clean Ge(001)-2×1, strained by +1.5% in its plane, reaction Si2H6(g) → Si2H5* + H* (dissociative adsorption) at the two atoms of one dimer (bare Ge and bare Ge), 2.64 nm² cell / transition-state theory on rev-vdW-DF2//r2SCAN+rVV10 (remark: r2SCAN+rVV10 missed its lab check on barriers) / log rate (base 10, s⁻¹ per free site) with the gas at 1 Torr as the initial state, at 300 °C 0.3 / log rate (base 10, s⁻¹ per free site) with the gas at 1 Torr as the initial state, at 400 °C 0.5 / log rate (base 10, s⁻¹ per free site) with the gas at 1 Torr as the initial state, at 500 °C 0.7 / log10 k (s⁻¹) for barrier crossing from the adsorbed state, 300 °C 7.6 / log10 k (s⁻¹) for barrier crossing from the adsorbed state, 400 °C 8.3 / log10 k (s⁻¹) for barrier crossing from the adsorbed state, 500 °C 8.8
the gas-phase dissociative electron attachment e⁻ + In(allyl)2 → In(allyl) + allyl⁻ / CCSD(T)//ωB97X-D3(BJ) (remark: not checked against measurements; a structure keeps a stray imaginary mode) / Eth (thermochemical, 0 K) -0.16 eV
ZrO₂ (Pca2₁) doped with Ge at 6.25% of the cation sublattice, (001) layer under equibiaxial strain of +1%, one Zr₃₀Ge₂O₆₄ special quasi-random cell, domain-wall-free polarization reversal through the tetragonal phase / r2SCAN+rVV10 (remark: the tetragonal structure is distorted) / average volume per cation in the transition-state structure 34.39 Å³ / calculated band gap Eg (at the transition state) 4.5 eV
Mo(OH) + O⁺ + 2e⁻ channel in the electron ionization of gas-phase MoO(OH) / B2GP-PLYP-D3(BJ)//ωB97X-D3(BJ) (remark: not checked against measurements) / Eth (thermochemical, 0 K) 20.49 eV
AlH(N(CH₃)₃)* → AlH* + N(CH₃)₃* on the Mo(110) surface / harmonic transition-state theory on r2SCAN+rVV10//rev-vdW-DF2 (remark: the same calculation in rev-vdW-DF2 missed its lab check on barriers) / log10 of the forward rate constant in s⁻¹ at 200 °C -1.0 / log10 of the forward rate constant in s⁻¹ at 300 °C 1.5 / log10 of the forward rate constant in s⁻¹ at 400 °C 3.2 / log₁₀(k_−1/s⁻¹), reverse step, per site with θ = 1 for each reacting adsorbate, T = 300 °C 5.5
α-cristobalite SiO₂(101) with 4.9 Q³ silanols/nm², Mg atom (in C6H18HfMgN3O; bonded to O and N, and to 2 O of the surface) of the adsorbed product of the step Mg-O-H* + Hf(NMe2)4 → Mg-O-Hf(NMe2)3* + HNMe2 (earlier: MgCp2 binds at O-H and loses Cp as CpH, then H2O replaces the grafted group's Cp with OH, releasing CpH), at a coverage of 0.61/nm² / r2SCAN ΔSCF on r2SCAN+rVV10 geometries (remark: not checked against measurements; the product may have lower forms) / core-level Mg 2p3/2 binding-energy shift (relative to Mg bonded to 10 C in gaseous MgCp2) -0.93 eV / initial-state part of the Mg 2p3/2 shift (relative to Mg bonded to 10 C in gaseous MgCp2) -0.51 eV / final-state (screening) part of the Mg 2p3/2 shift (relative to Mg bonded to 10 C in gaseous MgCp2) -0.42 eV
elemental silicon (Si), Sn on a lattice site next to interstitial Si, defect charge +2, point group C2v / PBEsol at r2SCAN's lattice / ⟨d(Si–Si)⟩ over 4 Si neighbors of the defect Si (64-site cell, single k-point) 2.479 Å
gas-phase dissociation FeH2(CO)2⁺ (rearranged) → FeH2(CO)⁺ (rearranged) + CO / ωB97M-V//ωB97X-D3(BJ) (remark: not checked against measurements; unsure, as CCSD(T) disagrees) / ΔE_diss(0 K) 1.08 eV
amorphous Ga₂O₃, O atom (bonded to 3 Ga; 3.23 Å from the defect) at interstitial H (charge +1; as a hydroxyl; nearest metals Ga at 2.5 Å, Ga at 2.7 Å, Ga at 2.8 Å, Ga at 2.8 Å and Ga at 2.8 Å) / DFT (r2SCAN) (remark: such values missed their lab check; a learned potential made the glass) / electric quadrupole coupling constant C_Q of the O-17 nucleus 6.60 MHz / quadrupolar asymmetry 0.19
first intermediate in the aqueous cleavage of the Si-N bond of Si(OH)3-NHCH3 (a cluster model of SiCN) by water, 3 further explicit waters, in pure water, associative path; at this point: adduct / ωB97M-V/SMD//B3LYP-D4 / WBI(Si–N_leaving) 0.44 / net atomic charge of the silicon centre from intrinsic atomic orbitals 1.85 e / q_IAO(leaving N) -0.62 e
hexagonal molybdenum monophosphide (MoP) (P6̄m2), suspended (0001)-oriented film, 0.8 nm in thickness,, 5 atomic layers, Mo-terminated on both sides, ordered H adlayer of 5.5 atoms/nm² on the top surface / PBEsol on rescaled r2SCAN geometries (remark: functionals differ widely on its moments) / DOS(EF) normalised by the number of atoms in the conductor 1.38 states/(eV atom)
180° polarization domain wall on (314̄0) in wurtzite-structure GaN, IDB* with kinks 3.5 u.c. apart, migration step = shift of the existing kinks, +5% biaxial strain ⊥ c / DFT (r2SCAN) (remark: not checked against measurements) / wall energy 263.2 mJ/m² / energy barrier for domain-wall motion by one step, per unit area 109.6 mJ/m² / ΔP between the adjacent domains 234.5 μC cm⁻²
clean (001) face of TiSi₂ in the C54 structure, intact adsorbed HBr, at a coverage of 0.64/nm² / r2SCAN on r2SCAN+rVV10 geometries (remark: the thin slab distorts; the surface is metastable, as it has a lower form; at best metastable, as a reacted form is lower) / surface work function in the presence of the adsorbate 3.52 eV
vacant O site in amorphous In–Ga–Zn oxide (In:Ga:Zn = 3:1:1), N = 168 atoms, sample 1 / HSE06 + transition-state theory with r2SCAN prefactors (remark: a learned potential made the glass; not checked against measurements) / log10 diffusion coefficient (cm²/s) of the defect with charge +2 at T = 100 °C -20.4 / log10 diffusion coefficient (cm²/s) of the defect with charge +2 at T = 200 °C -16.1 / log10 diffusion coefficient (cm²/s) of the defect with charge +2 at T = 300 °C -13.3 / log10 diffusion coefficient (cm²/s) of the defect with charge +2 at T = 400 °C -11.4
amorphous In-Sn-O (In:Sn = 5:1) / hybrid DFT (HSE06) (remark: a learned potential made the glass; not checked against measurements) / electron effective mass (mean) 0.208 m_0
aqueous-phase Ge–Ge cleavage reaction of Ge(GeH₃)₂F-GeH₃ (a cluster model for Ge) with F⁻, with 3 extra explicit water molecules and 1 M etchant, via an associative route / B3LYP-D4/C-PCM (remark: this method missed its lab check; ωB97M-V's barriers for Ge and SiGe are far above those from measured etch rates) / ΔG(lower → upper point) at T = 25 °C using the barrier-determining pair from ωB97M-V 144.4 kJ mol⁻¹
Al in place of Zr paired with a vacancy of O at the 180° domain wall on (010) in polar orthorhombic (Pca21) ZrO2, with the tetragonal pattern kept and the polar layers in register, charge +1, defect at (0, 0, 0) and (-0.25, -0.25, 0.25) of the non-polar parent's cell, 3-fold O site, one defect per 54 Å² of wall, wall moving with oxygen staying in its cation tetrahedron / r2SCAN+rVV10 (remark: not checked against measurements; the wall slides freely from some places; uncorrected for its images' field, which can attract the wall) / Eb (wall step through the defect, easier direction) 0.002 eV / activation energy for the domain wall to step through the defect (harder direction) 0.440 eV / largest overall uphill energy for the domain wall to get past the defect, easier of the two directions 1.110 eV / overall activation energy for the domain wall to cross the defect, harder direction 1.277 eV
non-polar orthorhombic (Pbcn) ZrO2 with Sc on 6.25% of the cation sites and Ta on 6.25% of the cation sites, stress-free, one quasi-random Zr28Sc2Ta2O64 cell / HSE06 on r2SCAN+rVV10 geometries (remark: not checked against measurements) / highest occupied level relative to that of the polar Pca2_1 phase, aligned at the anions -0.34 eV / ΔE_CBM vs polar Pca21 phase (anion alignment) 0.18 eV
the aqueous cleavage of the Si-N bond of Si(NH2)(OH)2-NHSiH3 (a cluster model of silicon nitride) by HF, 3 further explicit waters, etchant at 1 mol/L, associative path / ωB97M-V/SMD//B3LYP-D4 (remark: this method missed its lab check) / electronic energy of the pre-reaction complex with respect to the separated reactants -68.8 kJ mol⁻¹ / electronic energy change from the separated reactants to the first transition state (forming the Si-F bond) -55.2 kJ mol⁻¹ / electronic energy change from the separated reactants to the first intermediate (adduct) -117.2 kJ mol⁻¹ / electronic energy of TS2 (H transfer) relative to the separated reactants -53.8 kJ mol⁻¹ / INT2 (adduct) electronic energy relative to infinitely separated reactants -61.7 kJ mol⁻¹ / ΔE‡ of TS3 for 2 H transfers, measured from the separated reactants -53.2 kJ mol⁻¹
cubic trinickel silicide (Ni₃Si) (Pm3̄m), off-center C on the Si site / DFT (r2SCAN) (remark: not checked against measurements) / formation energy relative to the most stable C site in the extreme Ni-rich limit, where a native defect has zero formation energy 0.60 eV / formation energy relative to the most stable C site in the extreme Si-rich limit, where a native defect has zero formation energy 2.18 eV / formation energy above that of the most favorable C site, for chemical potentials at the middle of their allowed range 1.39 eV
atomic N adsorbed on a free monolayer of MoS2, with one top S in 16 missing, surface coverage 0.72 /nm² / rev-vdW-DF2//r2SCAN+rVV10 (remark: not checked against measurements) / adsorption energy E_ads (negative = exothermic) -6.19 eV / E(adsorbate/surface) − E(surface) − ½E(N₂) -1.03 eV
aqueous cleavage of the Si-N bond of Si(OSi(OH)3)(OH)2-NHSiH3 (a cluster model of nitride with silica on it) by H3PO4, with 3 extra explicit water molecules and 1 M etchant, via an associative route / ωB97M-V/SMD//B3LYP-D4 (remark: this method missed its lab check; the change with temperature is unreliable; ωB97M-V's Si-N barriers are far below those from measured etch rates) / Δ‡G at 80 °C (greatest increase from the reactants or any preceding local minimum) 43.6 kJ mol⁻¹ / log10 of the per-bond transition state theory rate in s⁻¹ at 80 °C in 1 M etchant 6.4 / Δ‡G at 160 °C (greatest increase from the reactants or any preceding local minimum) 62.9 kJ mol⁻¹ / log10 of the per-bond transition state theory rate in s⁻¹ at 160 °C in 1 M etchant 5.4
transfer of a single bromine atom from adsorbed Al(N(CH₃)₂)Br₂ to the aluminum-terminated Al₃Ti(110) surface leaving adsorbed Al(N(CH₃)₂)Br / optB88-vdW//rev-vdW-DF2 (remark: the same calculation in rev-vdW-DF2 missed its lab check) / ETS − EIS, with the adsorbed reactant as initial state 0.16 eV / TS energy vs. gas-phase reactant -2.41 eV
OH⁻ attack on cluster-modeled low-k organosilicate (SiF₃-CH₃) in water with Si-C bond rupture, with 3 extra explicit water molecules and 1 M etchant, via an associative route / ωB97M-V/SMD//B3LYP-D4 (remark: this method missed its lab check) / free energy of the pre-reaction complex with respect to the isolated reactants at 25 °C 31.8 kJ mol⁻¹ / free energy of TS1 (Si–O formation with H transfer) relative to the isolated reactants at 25 °C 36.9 kJ mol⁻¹ / Gibbs free energy of the intermediate (adduct) relative to the separated reactants at 25 °C -47.0 kJ mol⁻¹ / Gibbs energy of the second transition state relative to the separated reactants (Si-O forms, Si-C breaks and H transfer, 25 °C) 93.1 kJ/mol / ΔG(separated reactants → product complex) at 25 °C -149.4 kJ mol⁻¹